Computed values

We ran DFT-HSE06 on ZrSi2O6 (space group P-31m) and found that its calculated energy band gap is 5.53 eV.
When InPdCuLa (space group R3m) is calculated with PET-OMat-S (machine-learned potential), the cell volume per atom is 22.2 Å3/atom.